Computed values

[r2SCAN+rVV10] (2×1)-reconstructed Ge(100) surface with each dimer atom capped by a single Br, etch step (*Ge)GeBr3 + HCl(g) → *GeH + GeBr3Cl(g) (HCl breaking the last Ge-Ge back bond; once the site has reacted with 2 Br2), lateral cell size: 1.28 nm² (remark: includes the strain of a crowded layer; its k-points omit Γ, so the gap may be too wide): highest occupied level of the slab relative to the vacuum level before reaction = -6.27 eV, energy of the lowest unoccupied state of the initial slab, referenced to vacuum = -5.18 eV
[r2SCAN+rVV10] OH-terminated amorphous SiO₂ (4.1 OH nm⁻²), etch step (*O)3Si(OH) + H2O(g) → (*O)2Si(OH)2 + *OH (H2O breaking the Si-O back bond, with a neighbouring group of the surface as the proton's relay), surface Si with pre-reaction bonds to O of 1.60, 1.63, 1.64 and 1.64 Å, of which the 1.60 Å one breaks, lateral cell area 1.45 nm² (remark: one patch of a glass that a learned potential made; one site of one small amorphous model; the surface is metastable, as it has a lower form): highest occupied level of the slab relative to the vacuum level before reaction = -8.14 eV, energy of the lowest unoccupied state of the initial slab, referenced to vacuum = -1.93 eV
[r2SCAN+rVV10] a-Si₃N₄ (NH₂ areal density = 4.3 nm⁻², NH areal density = 4.3 nm⁻²), etch step (*N)2(*NH)Si(OH) + H2O(g) + H2O(g) → (*N)(*NH)Si(OH)2 + *NH + H2O(g) (H2O breaking the Si-N back bond (to *N), with a second H2O as the proton's relay), at the silicon atom that originally has one 1.64 Å Si-O bond and 1.71, 1.79 and 1.86 Å Si-N bonds, losing the 1.86 Å bond, 1.16 nm² per cell (remark: its edge-sharing tetrahedra may be unusually reactive; one patch of a glass that a learned potential made; one site of one small amorphous model; the surface is metastable, as it has a lower form): E_HOMO of the reacted slab (E_vac = 0, any gas product removed) = -4.63 eV, bottom of the slab's unoccupied states relative to vacuum at the end of the step, with any evolved gas removed = -0.79 eV, change in supercell dipole along the outward surface normal, from the pre-reaction surface to the post-reaction surface free of gaseous products = 0.06 e Å
[r2SCAN+rVV10] chlorine-terminated Si(111) surface, reaction SiH4(g) + Cl* → SiH3* + HCl(g) (exchange with a surface group; the two bonds swap partners) at a surface Si atom, computational cell spanning 1.15 nm^2 (remark: its k-points omit Γ, so the gap may be too wide): highest occupied level of the slab relative to the vacuum level before the reaction = -6.01 eV, E_LUMO of the slab vs. vacuum (before the step) = -4.82 eV, post-reaction HOMO level of the slab relative to E_vac (any gaseous by-product removed) = -5.85 eV